DFT results

1. BaAg₂O₂ (I4₁/amd): r2SCAN effective mass of electrons 0.89 m0
2. ordered AlP₀.₇₅As₀.₂₅ (Amm2): LDA (VWN) effective mass of electrons 0.30 m0
3. Ba₂SnTiO₆ (P4mm), +1.5% [001]/[100] shear strain: PBEsol effective mass of electrons 0.51 m0
4. Sn8SSe7 (Cm): rev-vdW-DF2 (remark: doubtful) effective mass of electrons 0.21 m0
5. YInN₂ (P3̄m1), at 4 GPa: PBEsol effective mass of electrons 0.31 m0
6. ordered Ge₀.₃₁₂₅Si₀.₆₈₇₅ (Pm), (001) plane strained biaxially by -1%: GFN1-xTB (tight binding) (remark: doubtful: the gap is so narrow that the bands may be inverted) effective mass of electrons 0.31 m0
7. TaSbO₅ (I4mm): PBEsol effective mass of electrons 0.98 m0
8. BaH₂GeO₄ (I4̄2d): r2SCAN effective mass of electrons 0.43 m0
9. alumotantite (aluminum orthotantalate), (001) plane strained biaxially by +1%: mBJ (remark: doubtful) effective mass of electrons 1.09 m0
10. InSc₂BN₄ (Cm), (010) plane strained biaxially by +0.75%: RPBE (remark: doubtful: this method may have relaxed the cell to another structure than the given one) effective mass of electrons 0.34 m0
11. CdSnSi2O6 (C2/c), -2.4% biaxial strain in the (001) plane: TPSS (remark: doubtful) effective mass of electrons 2.09 m0
12. GeSi2N4 (Pm), +3% uniaxial strain along [100]: GFN1-xTB (tight binding) effective mass of electrons 0.85 m0
13. BiAlSe₂Te (R3m): PBE+D3(BJ) effective mass of electrons 0.23 m0
14. PF4Br (P4/nmm): LDA effective mass of electrons 0.56 m0
15. ordered RbCdCl₁.₅I₁.₅ (P4̄m2): PBE effective mass of electrons 0.17 m0
16. phenacite-type trigermanium tetranitride, (0001) plane strained biaxially by +3%: r2SCAN effective mass of electrons 0.22 m0